First-principles data

At the PBE0-D3(BJ)//ωB97X-D3(BJ) level, the gas-phase dissociative ionization e⁻ + CoCp(PMe3) → Co(PMe3) + Cp⁺ + 2 e⁻ (remark: not checked against measurements; a ground state's spin is unsure) shows a thermochemical onset at 0 K of 12.15 eV.